Simulation summary

A (100) film of La2Rh2Bi (about 8 Å thick (on the ordered crystal's own axes), with Ce for the outermost La) was studied in PBEsol, where its height between the outermost atoms equals 6.154 Å.
Within r2SCAN, Br substituting for Se (next to 3 Bi) in a sheet of Ge<sub>2</sub>Bi<sub>2</sub>Se<sub>5</sub> (5% Br) is found to have a height between the outermost atoms of 13.75 Å, a mean distance from the doped site to its 3 nearest neighbours of 3.056 Å and a change in area per atom of 2.117 %.